[r2SCAN+SOC] Tl2AlZn3Y3La3 (Imm2): density of states N(E) averaged over approximately EF ± 0.4 eV = 0.695 states/eV per atom
[optB86b-vdW] W5VN6 (tungsten vanadium nitride) (P-6m2): density of states N(E) averaged over approximately EF ± 0.4 eV = 0.505 states/eV per atom
[r2SCAN-L] Y4AlGaSi4 (C2/m): density of states N(E) averaged over approximately EF ± 0.4 eV = 0.458 states/eV per atom, mixing energy relative to Y2AlSi2 and Y2GaSi2 in the Immm structure = 1.424 meV/atom
[DFT (PBEsol)] La-Co-Pt-Al compound LaCo2PtAl2 (Cccm): density of states N(E) averaged over approximately EF ± 0.4 eV = 0.840 states/eV per atom, Voigt–Reuss–Hill shear modulus = 76.92 GPa, Hill-averaged Young's modulus = 195.6 GPa, highest Γ-point phonon frequency of the simulation cell = 408.6 cm^-1, isotropic Poisson ratio (VRH) = 0.271, longitudinal acoustic velocity (polycrystalline average) = 5.284 km s⁻¹
[hybrid DFT (HSE06)] Ti2MoZr6N3 (titanium molybdenum zirconium nitride) (C2/m), -3% uniaxial strain along [010], other dimensions held: density of states N(E) averaged over approximately EF ± 0.4 eV = 0.507 states/eV per atom, E_strained − E_unstrained = 9.935 meV/atom, tension-positive uniaxial stress = -6.267 GPa
[DFT (PBEsol)] Ru-Ni-Pd-Al compound Ru4NiPdAl4 (Amm2): density of states N(E) averaged over approximately EF ± 0.4 eV = 1.036 states/eV per atom, highest Γ-point phonon frequency of the simulation cell = 371.1 cm^-1
[optB86b-vdW] Zr-Ta-Mn compound ZrTaMn2 (Cmmm): density of states N(E) averaged over approximately EF ± 0.4 eV = 0.903 states/eV per atom, electron spin polarization in an energy window around EF = -16.79 %, largest local spin magnetic moment μ_spin = 0.259 μ_B
[hybrid DFT (HSE06)] Zr-Ta-V compound ZrTaV10 (C2/m): density of states N(E) averaged over approximately EF ± 0.4 eV = 1.242 states/eV per atom